Calculated properties

1. Hf1 Te5 Y2 (space group C2/m, #12): HSE06 calculated Eg^dir 1.09 eV
2. Bi2 Ca1 Ce1 O6 (space group Cm, #8): r2SCAN calculated Eg^dir 2.06 eV